Computed values

hydroxylated bixbyite In₂O₃(111) with 3.4 bridging OH/nm², reaction O-H* + WF6 → O-WF5* + HF (first ligand exchange), surface cell area 1.78 nm²; HSE06-D3(BJ)//r²SCAN+rVV10 (remark: not checked against measurements; other bonds change too); pre-reaction adsorption energy, negative when bound: -2.20 eV; reaction energy ΔE, separated reactants → separated products: -1.30 eV; reaction energy ΔE, separated reactants → adsorbed products (before desorption): -2.25 eV; desorption energy of the volatile product: 0.95 eV
first transition state in the aqueous cleavage of the Ge-Si bond of GeH-Si at a corner of a ten-atom cage cut from silicon and capped with H, as on a (111) face, with Si elsewhere (a cluster model of SiGe) by OH⁻, 3 further explicit waters, etchant at 1 mol/L, direct path with no adduct; at this point: Ge-O forms and Ge-Si breaks; B3LYP-D4/C-PCM; Ge–Si distance to the leaving group: 2.516 Å; magnitude of the imaginary frequency ν‡: 98 cm^-1; forming Ge–O bond distance: 2.411 Å; entering group–reaction centre–leaving group angle: 178 °
initially bare Ag(111), after adsorbing 3.5 Br per nm², removal of one surface atom as Ag(g), 0.86 nm² cell; RPBE//r²SCAN+rVV10 (remark: not checked against measurements; an upper bound); ΔE_rem (minimum over sites found, any ligands supplied by the surface): 2.24 eV
heavily Se-doped AlN (P6₃mc) at a doping level of 6.7×10²⁰ cm⁻³ (1.39% of N replaced), dopants neutral and periodically arranged, cell fixed at undoped r2SCAN, Wyckoff site symmetry m, no SOC; TASK on r²SCAN geometries (remark: not checked against measurements); proportion of the CBM wavefunction residing on Se: 0.4 %; Ec(minority spin) − Ec(majority spin): -0.134 eV
bare RuAl(110), ordered monolayer of the phosphonic acid C18H39O3P (R-PO(OH)2 → RPO3H* + ½ H2, R = octadecyl), 3.99 molecules per nm², 1 per cell; rev-vdW-DF2 (remark: this kind of calculation missed its lab check; r2SCAN+rVV10's magnetism here may be an artefact; such changes were mostly too negative); work function change upon coating: -1.23 eV
GaN(10-10), with one OH on each top Ga and one H on each top N, after adsorbing 2.0 HCl per nm², removal of one surface atom as NH3(g), 0.99 nm² cell; RPBE//r²SCAN+rVV10 (remark: not checked against measurements; an upper bound); ΔE_rem (minimum over sites found, any ligands supplied by the surface): -0.23 eV
BH₃* → BH₂* + H* step on an Ir(111) slab with 2.5 Me-amd per nm² already adsorbed, 1.61 nm² cell, Me-amd: N,N'-dimethylacetamidinate; RPBE//rev-vdW-DF2 (remark: no saddle was found on the path; further bonds break past the saddle; the top lies below the separated reactants or products); energy of the highest point on the proposed path relative to the adsorbed reactant: 0.01 eV; E_max(proposed path) − E(separately adsorbed products): -0.34 eV
orthorhombic (Pca2_1) Hf₀.₅Zr₀.₅O₂(001) ferroelectric capacitor with W(110) electrodes at zero bias, 8 cation planes thick, ordered alloy, bcc W strained to fit the film, single domain, polarization counted from cubic fluorite, with Sn in place of all the outermost cations at its top interface, polarized away from the top interface; PBEsol on r²SCAN+rVV10 geometries (remark: the same calculation in HSE06 missed its lab check; an interface reacted); φBn at the interface where P points from the electrode into the film: 2.08 eV; electron injection barrier at the electrode to which the polarization points: 1.81 eV; φBp at the interface where P points from the electrode into the film: 1.97 eV; p-type Schottky barrier with polarisation pointing towards the interface: 2.23 eV